DFT results

gaseous AsF4, name: arsenic tetrafluoride / ωB97X-D3(BJ) / shortest As-F distance (center to ligand): 1.692 Å / longest As-F distance (center to ligand): 1.760 Å / smallest F-As-F angle: 95 degrees / largest F-As-F angle: 164 degrees
gaseous AsF5, name: arsenic pentafluoride / ωB97X-D3(BJ) / shortest As-F distance (center to ligand): 1.683 Å / longest As-F distance (center to ligand): 1.705 Å / smallest F-As-F angle: 90 degrees / largest F-As-F angle: 180 degrees
gaseous AsF5⁻, doublet, anion of: arsenic pentafluoride / ωB97X-D3(BJ) / shortest As-F distance (center to ligand): 1.729 Å / longest As-F distance (center to ligand): 1.808 Å / smallest F-As-F angle: 90 degrees / largest F-As-F angle: 179 degrees